Calculated properties

Q: What does RPBE//r2SCAN+rVV10 give for the reaction Al* + F* + SiCl4(g) → AlCl* + SiFCl3(g) at a top Al atom (originally bonded to 3 F and 3 O) on fluorinated α-Al2O3(0001), with 10.2 F per nm² (in a rebuilt form of the surface, 1.37 nm² cell) (remark: not checked against measurements; the surface has many rebuilt forms, and lower ones may exist)?
A: The reaction energy of the ligand's uptake is -0.37 eV.

Task: estimate the r2SCAN meta-GGA result for substitutional Mn on the Co site at the coincidence-site interface of Si-terminated CoSi2(111) and elemental Ru(0001) (solute coverage 1 atom per 0.86 nm², 7:13 coincidence cell, 5.2° rotation, Ru strained 2% and 2%) (remark: not checked against measurements; an idealized interface, with no sites tried inside the Ru).
Answer: segregation energy from a substitutional site in bulk CoSi2 (negative if bound) (most stable site) -1.07 eV

Task: estimate the DD-r2SCAN result for O-site N in A-lanthanum oxide (total magnetic moment 1 μB for q = +4 and 2 μB for q = +3, metastable configuration at q = +4) (remark: may be a broken-symmetry spin state; one charge is never the lowest (negative U); the host itself traps this carrier about as well).
Answer: transition level above valence band (+4/+3) 0.70 eV and transition level below conduction band (+4/+3) 5.33 eV

Q: What does RPBE on r2SCAN+rVV10 geometries give for isolated Cd atom on a suspended pristine 1T-HfS2 monolayer (remark: the same calculation in r2SCAN+rVV10 missed its lab check)?
A: The binding energy (at its deepest site, against the free atom, positive if bound) is -0.18 eV.

Task: estimate the ωB97M-V/SMD//B3LYP-D4 result for the second transition state in the aqueous cleavage of the Si-N bond of Si(OH)3-NHSiH3 (a cluster model of silicon nitride) by acid hydrolysis with H3O⁺ (1 further explicit water, etchant at 1 mol/L, associative path; at this point: Si-N breaks and H transfer).
Answer: Si-N Wiberg bond order (bond to the leaving group) 0.14, intrinsic atomic orbital charge on the central Si 1.94 e and intrinsic atomic orbital charge on the leaving N -1.00 e

Q: What does HSE06-D3(BJ)//r2SCAN+rVV10 give for the etch step (*N)3SiF + HF(g) + NH3(g) → (*N)2SiF2 + *NH + NH3(g) (HF breaking the Si-N back bond, with NH3 as the proton's relay) on β-Si3N4(10-10) with 4.5 NH2 and 4.5 NH per nm² (1.32 nm² cell) (remark: r2SCAN+rVV10 missed its lab check on barriers)?
A: The activation barrier (from the adsorbed state) is 1.33 eV, the transition-state energy (relative to the separated reactants) is -0.08 eV and the reverse barrier (from the adsorbed products) is 0.59 eV.

Q: What does binary-encounter-Bethe (BEB) theory on G0W0 levels//ωB97X-D3(BJ) give for gaseous InCl2(OH) (name: dichloro(hydroxo)indium) (remark: not checked against measurements)?
A: The total electron-impact ionization cross section at 100 eV is 12.2 Å², the total electron-impact ionization cross section at 200 eV is 9.98 Å², the total electron-impact ionization cross section at 500 eV is 6.07 Å² and the total electron-impact ionization cross section at 1000 eV is 3.74 Å².

Q: What does HSE06 hybrid DFT give for Ta-site Cr in Aurivillius-phase strontium bismuth tantalate (space group Cmc2_1, No. 36)?
A: The distance from the Cr atom to its nearest neighbour, O (charge +1) is 1.61 Å, the displacement of the Cr atom from the lattice site (charge +1) is 0.23 Å, the distance from the Cr atom to its nearest neighbour, O (charge 0) is 1.59 Å, the displacement of the Cr atom from the lattice site (charge 0) is 0.13 Å, the distance from the Cr atom to its nearest neighbour, O (charge -1) is 1.73 Å and the displacement of the Cr atom from the lattice site (charge -1) is 0.02 Å.

Q: What does RPBE//r2SCAN+rVV10 give for the etch step CH3F(g) → CH3 (on 2 Ni) + F (on 1 Si) (CH3F breaking its C-F bond) on clean NiSi(010) (Pnma setting, b the shortest axis) (1.13 nm^2 surface supercell) (remark: not checked against measurements; the surface is metastable, as it has a lower form)?
A: The energy of the same dissociation (from the separated reactants to its lowest product found, which may be bonded otherwise than in the equation) is -2.63 eV.

Task: estimate the r2SCAN with a full core hole result for an O atom (neighbours Ga at 1.83 Å (which has 4 O), Zn at 2.00 Å (4 O), In at 2.11 Å (5 O); 2.72 Å from the defect) at an O vacancy (charge 0; the missing O was bonded to 2 In and 2 Zn; nearest metals Zn at 1.8 Å, In at 1.9 Å, Zn at 2.1 Å, In at 2.4 Å and Ga at 3.4 Å) in amorphous phase of In-Ga-Zn-O with 4:2:3 cation stoichiometry (1 eV broadening, energies calibrated against the measured ZnO peak) (remark: such values missed their lab check; a learned potential made the glass).
Answer: peak energy of the O K-edge absorption (5th of 5 peaks) 547.4 eV

Task: estimate the harmonic transition-state theory on r2SCAN+rVV10//rev-vdW-DF2 result for H2O2* dissociation to 2 OH* on the Ir(111) surface covered with 2.9 CH2CHCH2 per nm² (cell cross-section 1.03 nm^2) (remark: the same calculation in rev-vdW-DF2 missed its lab check on clean surfaces' barriers; any barrier to entering the layer is left out).
Answer: log10 of the reaction probability per collision from the gas (300 °C, if the layer doesn't block it) 0.0

Q: What does r2SCAN meta-GGA give for a defect pair of O-site C and Ga-site Ge in β-gallium oxide (charge 0, at a 3-fold site of O and a 4-fold site of Ga, C1 symmetry, local vibrational mode: the 2nd highest of 2) (remark: may lie within the host's longitudinal optical band)?
A: The share of the mode's kinetic energy (on the defect's C) is 0.88 and the share of the mode's kinetic energy (on a Ga 1.89 Å from the defect's C) is 0.05.

Q: What does rev-vdW-DF2 give for the reaction Hf(CH3O)(MeCp)2(CH3)(NH)* → Hf(CH3O)(MeCp)2(CH3)* + NH* on Hf/N-terminated HfN(100)?
A: The Hf-N distance in the transition state (breaking bond) is 3.54 Å, the magnitude of the transition state's imaginary frequency (rigid slab) is 45 cm-1, the net Bader charge on the adsorbate in the transition state is -1.54 e and the zero-point correction to the forward barrier is -0.04 eV.

Task: estimate the r2SCAN meta-GGA result for GaN (wurtzite), Ca content 12.5% and Ge content 12.5% of cation sites (zero stress, single Ga36Ca6Ge6N48 SQS, homogeneous polarization switching via the nonpolar h-BN-like phase) (remark: not checked against measurements).
Answer: switching barrier 408.0 meV per formula unit, energy of the reversed state relative to the start, with the dopants left in place -3.0 meV per formula unit and spontaneous polarization (half the charge switched along c) 127.0 μC/cm²

Task: estimate the transition-state theory on PBEsol with r2SCAN+rVV10's prefactor result for a single Mn adatom on Au(111) with both in-plane lattice constants reduced by 1.5% (remark: not checked against measurements).
Answer: rate per path of hopping in the easiest direction (25 °C) 9.5e+10 s⁻¹

Q: What does ωB97X-D3(BJ) give for gaseous SbCl2(NEt2)⁻ (doublet, anion of: dichloro(diethylamido)antimony)?
A: The highest Hirshfeld spin population on one Cl atom is 0.05 and the Hirshfeld spin population on the diethylamido ligand is 0.13.

Task: estimate the HSE06 on r2SCAN geometries result for an H atom (of a hydroxyl; nearest O at 0.980 and 1.84 Å; its O has In at 2.18 Å (which has 4 O), In at 2.23 Å (6 O), In at 2.32 Å (7 O)) at interstitial H (charge -1; as a hydroxyl; nearest metals In at 2.6 Å, In at 2.8 Å, In at 2.8 Å, In at 2.8 Å and Ga at 2.8 Å) in amorphous In-Ga oxide (In:Ga = 2:1) (remark: such values missed their lab check, which had only other elements; a learned potential made the glass; metals trap two of the electrons, and in HSE06 such forms are almost never as stable as charge +1; includes a lasting rearrangement of the glass).
Answer: quadrupole coupling C_Q of ²H 0.245 MHz and field-gradient asymmetry η 0.04

Q: What does RPBE//rev-vdW-DF2 give for the reaction Ti(N(CH3)2)4(g) + 2 SiH3Cl(g) → TiSi2(s) + 2 HN(CH3)2(g) + 2 CH3NCH2(g) + 2 H2(g) + 2 HCl(g) (remark: this method missed its lab check, putting depositions too far uphill)?
A: The electronic reaction energy is 3.09 eV, the reaction free energy with each gas at 1 bar (200 °C) is -0.24 eV, the reaction free energy with each gas at 1 bar (300 °C) is -0.88 eV and the reaction free energy with each gas at 1 bar (400 °C) is -1.52 eV.

Task: estimate the HSE06 hybrid DFT result for a defect pair of substitutional Sn and a C vacancy in carbon (space group Fd-3m, No. 227) (q = +1, S = 1/2, ~C_2h).
Answer: net spin on all the C atoms 1.00 electrons and net spin on all the Sn atoms 0.00 electrons

Q: What does rev-vdW-DF2//r2SCAN+rVV10 give for the ligand transfer F* + Zn(acac)2 → acac* + ZnF(acac), which hands acac to a top Zn atom (originally bonded to 4 F and 1 O) on (10-10) surface of fluorinated wurtzite-type ZnO, 11.9 F atoms/nm² (1.34 nm^2 surface supercell) (remark: not checked against measurements; the surface is metastable, as it has a lower form)?
A: The adsorption energy before reaction (negative if bound) is -1.21 eV, the reaction energy (from the separated reactants to the separated products) is 0.18 eV, the reaction energy (from the separated reactants to the adsorbed products, before desorption) is -1.28 eV, the desorption energy of the gaseous product is 1.46 eV and the reaction energy (from the separated reactants to the separated products, in the surface's lowest form found) is -0.08 eV.

Q: What does HSE06 hybrid DFT give for Mn on Sn's site in rutile SnO2 (space group P42/mnm) (net spin 3 μB at charge 0 and 4 μB at charge -1)?
A: The mass-weighted displacement ΔQ between the charge states (0/-1) is 1.77 amu^½ Å and the largest displacement of an atom between the charge states (0/-1) is 0.19 Å.

Q: What does r2SCAN meta-GGA give for an O atom (bonded to 1 In and 2 Ga; 3.29 Å from the defect) at an O vacancy holding one H (charge -1; as H on metal; the missing O was bonded to 2 Ga and 1 Zn; nearest metals Ga at 1.5 Å, Ga at 1.5 Å, Zn at 2.1 Å, Zn at 3.5 Å and Zn at 3.6 Å) in amorphous phase of In-Ga-Zn-O with 1:4:1 cation stoichiometry (remark: such values missed their lab check; a learned potential made the glass; metals trap two of the electrons, and in HSE06 such forms are almost never as stable as charge +1)?
A: The quadrupole coupling C_Q of ¹⁷O is 5.64 MHz and the field-gradient asymmetry η is 0.48.

Q: What does r2SCAN meta-GGA give for Li migration by the interstitial mechanism in HfB2 (space group P6/mmm)?
A: The Bader charge of Li (in the lowest state) is 0.75 e, the magnetic moment of Li (in the lowest state) is 0 μB, the relaxation volume (in the lowest state) is 9.5 Å³, the shortest Li-B distance (in the lowest state) is 1.87 Å and the shortest Li-Hf distance (in the lowest state) is 2.02 Å.

Task: estimate the harmonic transition-state theory on rev-vdW-DF2 result for the N2O* → NO* + N* step on the (0001) facet of Ru precovered with 2.9 TMM per nm² (1.02 nm² cell, tmm: trimethylenemethane) (remark: this method missed its lab check on clean surfaces' barriers).
Answer: log10 of the forward rate constant in s⁻¹ (200 °C) 10.9, log10 of the forward rate constant in s⁻¹ (300 °C) 11.3, log10 of the forward rate constant in s⁻¹ (400 °C) 11.5, log10 of the backward rate constant in s⁻¹ (300 °C, per site at unit coverages) -6.5 and log10 of the reaction probability per collision from the gas (300 °C, if the layer doesn't block it) 0.0

Task: estimate the DFT (PBEsol) result for polar orthorhombic (Pca21) ZrO2 with Sn on 6.25% of the cation sites ((111) film, +2% biaxial strain, Zr30Sn2O64 SQS cell, homogeneous polarization switching via the tetragonal phase) (remark: not checked against measurements).
Answer: switching barrier 30.5 meV per formula unit, energy of the reversed state relative to the start, with the dopants left in place 5.9 meV per formula unit and spontaneous polarization (half the charge switched along c) 45.3 μC/cm²

Task: estimate the r2SCAN meta-GGA result for a Zn atom (with a share of the trapped electrons; neighbours O at 1.87, 1.94 and 2.05 Å; nearest metal In at 2.71 Å; 2.23 Å from the defect) at an O vacancy (charge 0; the missing O was bonded to 1 In and 3 Zn; nearest metals In at 1.5 Å, Zn at 1.9 Å, Zn at 2.2 Å, Zn at 2.9 Å and Zn at 3.3 Å) in amorphous In-Zn mixed oxide with a molar In-to-Zn ratio of 1:1 (remark: not checked against measurements; a learned potential made the glass; with the core hole its sign may differ).
Answer: initial-state Zn 1s binding-energy shift (relative to its element's mean in the defect-free film) 0.66 eV and initial-state Zn 1s binding-energy shift (relative to the same atom without the defect) 0.61 eV

Task: estimate the r2SCAN meta-GGA result for an H atom (neighbours In at 1.79 Å (which has 4 O), In at 2.24 Å (4 O); nearest O at 2.54 and 2.77 Å) at an O vacancy holding one H (charge +1; as H on metal; the missing O was bonded to 4 In; nearest metals In at 2.0 Å, In at 2.4 Å, In at 2.4 Å, In at 2.9 Å and In at 3.4 Å) in amorphous In-Zn mixed oxide with a molar In-to-Zn ratio of 5:1 (remark: such values missed their lab check, which had only other elements; a learned potential made the glass).
Answer: quadrupole coupling C_Q of ²H 0.063 MHz and field-gradient asymmetry η 0.02

Q: What does LDA on r2SCAN+rVV10 geometries give for a short-circuited CoSi2(001)/Hf0.5Zr0.5O2(001)/CoSi2(001) capacitor with a ferroelectric Pca2_1 film and Si-terminated electrodes (8 cation planes thick, ordered alloy, fluorite-type CoSi2 strained to fit the film, abrupt single-domain model, polarization counted from cubic fluorite, with 1/2 O removed and 1/2 F added for each outermost cation at its top interface, polarized toward the top interface) (remark: not checked against measurements; the electrode is strained by up to 5.1%)?
A: The shift of the top interface's electron barrier from the stoichiometric interface's is 0.31 eV.

Task: estimate the HISS result for an In dangling bond with two As and one O back bonds near the interface between HfO2 and In-terminated InAs(001) (0.3 Å into the InAs from interface 1, the upper cation-terminated (001) face of InAs against HfO2, total charge 0, reaction: In• + HCl → In-Cl + H) (remark: one path at one site in one model; the released atom ends up bonded, not free; an end point may not be fully relaxed; not checked against measurements).
Answer: forward barrier 0.11 eV

Task: estimate the DFT (PBEsol) result for substitutional Pd (Ta site) at the 1/2⟨111⟩ dislocation of edge character in tantalum (space group Im-3m, No. 229) (1/2⟨111⟩(110) slip system, dislocation line along ⟨112⟩, one defect every 8.0 Å along the dislocation) (remark: the same calculation in r2SCAN missed its lab check).
Answer: binding energy to the dislocation (positive if they attract) 0.30 eV

Q: What does r2SCAN on HSE06 geometries give for Al on Hf's site next to Ta on Hf's site in monoclinic HfO2 (space group P21/c) (charge -1, spin 1/2, about C1 symmetry, nucleus: Hf with 7 O at 2.05 to 2.29 Å, 3.24 Å from the atom with the most spin) (remark: hardly checked against measurements for such a metal; the isotropic part lacks core polarization)?
A: The isotropic ¹⁷⁷Hf hyperfine coupling a is -13.5 MHz and the axial ¹⁷⁷Hf hyperfine coupling b (A∥ = a + 2b) is 0.98 MHz.

Q: What does DD-PBE0 on r2SCAN geometries give for interstitially incorporated Sn in amorphous Ta3N5 (charge state +2, EF at midgap, averaged over the lowest-energy site of each cell) (remark: not checked against measurements; a learned potential made the glass)?
A: The solution energy (against a free Sn atom) is -3.81 eV.